Calculations on C3N4 in P-6m2, hexagonal with an independent-particle absorption spectrum (r2SCAN+rVV10, shifted to HSE06's gap) yield a 589 nm birefringence of 0.770, a n at 589 nm of 2.19 and a calculated absorption onset relative to the band gap of 0.44 eV. With an independent-particle absorption spectrum (r2SCAN+rVV10, shifted to HSE06's gap), we obtain for GaSbO4 in Cmmm, orthorhombic a 589 nm birefringence of 0.088, a n at 589 nm of 1.97 and a calculated absorption onset relative to the band gap of 0.74 eV. With an independent-particle absorption spectrum (r2SCAN+rVV10, shifted to HSE06's gap), we obtain for TcSO6F in P21/c, monoclinic a 589 nm birefringence of 0.328, a n at 589 nm of 1.99 and a calculated absorption onset relative to the band gap of 0.05 eV. Calculations on CuKS in Pnma, orthorhombic with an independent-particle absorption spectrum (r2SCAN+rVV10, shifted to HSE06's gap) yield a 589 nm birefringence of 0.489, a n at 589 nm of 2.07 and a calculated absorption onset relative to the band gap of 0.03 eV. With r2SCAN+rVV10, we obtain for CsYCdSe3 in Cmcm (gap: own, wavelength: 589, thickness: 500) a 589 nm birefringence of 0.189. With an independent-particle absorption spectrum (r2SCAN, shifted to HSE06's gap), we obtain for Hf2Ba3SbO9 in P3m1, trigonal a 589 nm birefringence of 0.030, a n at 589 nm of 2.16 and a calculated absorption onset relative to the band gap of 0.12 eV. With an independent-particle absorption spectrum (r2SCAN+rVV10, shifted to HSE06's gap), we obtain for CaN6 in Fddd, orthorhombic a 589 nm birefringence of 0.736, a n at 589 nm of 2.00 and a calculated absorption onset relative to the band gap of 0.50 eV. Calculations on AgLiTe2 in Pnma, orthorhombic with an independent-particle absorption spectrum (r2SCAN+rVV10, shifted to HSE06's gap) yield a 589 nm birefringence of 2.266, a n at 589 nm of 4.91 and a calculated absorption onset relative to the band gap of 0.20 eV. Calculations on Sn2InCl5 in P21/c, monoclinic with an independent-particle absorption spectrum (r2SCAN+rVV10, shifted to HSE06's gap) yield a 589 nm birefringence of 0.073, a n at 589 nm of 2.36 and a calculated absorption onset relative to the band gap of 0.14 eV. Calculations on B3P4N3Se2 in P3 with an independent-particle absorption spectrum (r2SCAN, shifted to HSE06's gap) yield a 589 nm birefringence of 0.020, a n at 589 nm of 2.09 and a calculated absorption onset relative to the band gap of 0.24 eV. With an independent-particle absorption spectrum (r2SCAN, shifted to HSE06's gap), we obtain for AlInSiS4 in Fdd2, orthorhombic a 589 nm birefringence of 0.085, a n at 589 nm of 2.42 and a calculated absorption onset relative to the band gap of 0.63 eV. With an independent-particle absorption spectrum (r2SCAN+rVV10, shifted to HSE06's gap), we obtain for SnClF in P4/nmm a 589 nm birefringence of 0.225, a n at 589 nm of 2.30 and a calculated absorption onset relative to the band gap of 1.00 eV.